| formula | symmetry | case | method | remark | result | experimental value |
|---|---|---|---|---|---|---|
| Cs2KRbCa4Sb4 | I4mm | -1% uniaxial strain along [100] | r2SCAN | - | c lattice constant 17.31 Å; volumetric mass density 3.432 g/cm^3; average nearest-neighbor distance 3.386 Å; shortest center-to-vertex distance in the Ca coordination polyhedron 3.159 Å; longest Ca bond length in the first coordination shell 3.178 Å; mean transverse normal strain 0.238 % | - |
| RbH2I | Pmmn | - | r2SCAN+D3(BJ) | doubtful | c lattice constant 7.903 Å | - |
| Hf2SnSb3 | P-4m2 | (100)-plane biaxial strain: +1.5% | r2SCAN | - | c lattice constant 8.792 Å; volumetric mass density 9.606 g/cm^3; average nearest-neighbor distance 2.993 Å; shortest center-to-vertex distance in the Sn coordination polyhedron 2.876 Å; longest Sn bond length in the first coordination shell 3.106 Å; perpendicular strain ε_⊥ along the (100) normal -1.160 % | - |
| AuCu | C2/m | - | PBEsol | - | c lattice constant 3.575 Å; volumetric mass density 15.22 g/cm^3; average nearest-neighbor distance 2.677 Å; avg. distance from Cu to its 12 NNs 2.725 Å | AuCu (tetra-auricupride, P4/mmm): density = 15.03 g/cm³ |
| beta-Sn | - | uniaxially strained by +0.5% along [100] | r2SCAN | - | c lattice constant 3.202 Å; volumetric mass density 7.136 g/cm^3; average nearest-neighbor distance 3.043 Å; shortest center-to-vertex distance in the Sn coordination polyhedron 3.043 Å; longest Sn bond length in the first coordination shell 3.202 Å; mean transverse normal strain -0.151 % | unstrained Sn (white tin, I41/amd): density = 7.28 g/cm³ (293 K); unstrained Sn (white, tetragonal, I41/amd): a = 5.82, c = 3.17 Å |
| rhombohedral perovskite KNbO3 | - | uniaxially strained by +4.5% along [11-20] | r2SCAN | - | c lattice constant 6.959 Å; volumetric mass density 4.463 g/cm^3; average nearest-neighbor distance 2.052 Å; shortest center-to-vertex distance in the O coordination polyhedron 1.862 Å; longest O bond length in the first coordination shell 2.276 Å; mean transverse normal strain -0.727 % | unstrained KNbO3 (Amm2): density = 4.64 g/cm³ (298 K) |
| CdCN2 | I-42d | (100)-plane biaxial strain: +0.75% | HSE06 | - | c lattice constant 5.648 Å; volumetric mass density 3.704 g/cm^3; average nearest-neighbor distance 1.468 Å; shortest center-to-vertex distance in the N coordination polyhedron 1.222 Å; longest N bond length in the first coordination shell 1.222 Å; perpendicular strain ε_⊥ along the (100) normal -1.443 % | - |
| Mg2Zn3SSe4 | R3m | -0.8% biaxial strain in the (10-10) plane | HSE06 | - | c lattice constant 49.61 Å; volumetric mass density 4.188 g/cm^3; average nearest-neighbor distance 2.451 Å; shortest center-to-vertex distance in the Zn coordination polyhedron 2.340 Å; longest Zn bond length in the first coordination shell 2.481 Å; perpendicular strain ε_⊥ along the (10-10) normal 0.700 % | - |
| beta-cristobalite SiO2 | I-42d | uniaxially strained by +2% along [100] | HSE06 | - | c lattice constant 7.293 Å; volumetric mass density 2.095 g/cm^3; average nearest-neighbor distance 1.608 Å; shortest center-to-vertex distance in the O coordination polyhedron 1.607 Å; longest O bond length in the first coordination shell 1.610 Å | unstrained SiO2 (amorphous, fused quartz fiber): density = 2.2 g/cm³; unstrained SiO2 (β-cristobalite, I-42d): a = 5.07, c = 7.17 Å |
| scheelite-type SrMoO4 | I4_1/a | (100)-plane biaxial strain: +4.5% | r2SCAN | - | c lattice constant 12.52 Å; volumetric mass density 4.471 g/cm^3; average nearest-neighbor distance 1.918 Å; shortest center-to-vertex distance in the Mo coordination polyhedron 1.773 Å; longest Mo bond length in the first coordination shell 1.781 Å; perpendicular strain ε_⊥ along the (100) normal -4.023 % | unstrained SrMoO4 (scheelite type, I41/a): a = 5.38, c = 11.97 Å; unstrained SrMoO4 (tetragonal, I41/a): density = 4.701 g/cm³ (298 K) |
| PS2 | C2 | - | rVV10 | doubtful | c lattice constant 11.57 Å; β (conventional cell) 124.9 ° | - |
| AlGa2PAs2 | I-4m2 | uniaxially strained by +1% along [100] | r2SCAN | - | c lattice constant 16.73 Å; volumetric mass density 4.356 g/cm^3; average nearest-neighbor distance 2.417 Å; shortest center-to-vertex distance in the P coordination polyhedron 2.387 Å; longest P bond length in the first coordination shell 2.396 Å; mean transverse normal strain -0.228 % | - |
| HfFeGa5 | P4/mmm | -3.6% uniaxial strain along [100] | r2SCAN | - | c lattice constant 6.724 Å; volumetric mass density 8.973 g/cm^3; average nearest-neighbor distance 2.511 Å; shortest center-to-vertex distance in the Ga coordination polyhedron 2.361 Å; longest Ga bond length in the first coordination shell 2.911 Å; mean transverse normal strain 0.878 % | - |
| RbCrS2 | R3m | +2% biaxial strain in the (10-10) plane | HSE06 | - | c lattice constant 22.76 Å; volumetric mass density 3.760 g/cm^3; average nearest-neighbor distance 2.660 Å; shortest center-to-vertex distance in the S coordination polyhedron 2.453 Å; longest S bond length in the first coordination shell 2.484 Å; perpendicular strain ε_⊥ along the (10-10) normal -1.055 % | - |
| RbReCl6 | R-3 | +0.5% biaxial strain in the (10-10) plane | r2SCAN | - | c lattice constant 8.631 Å; volumetric mass density 3.693 g/cm^3; average nearest-neighbor distance 2.469 Å; shortest center-to-vertex distance in the Rb coordination polyhedron 3.516 Å; longest Rb bond length in the first coordination shell 3.651 Å; perpendicular strain ε_⊥ along the (10-10) normal -0.472 % | - |
| P2O3 | R3m | - | HSE06+D3 | doubtful: two programs disagree under rev-vdW-DF2 | c lattice constant 12.38 Å | - |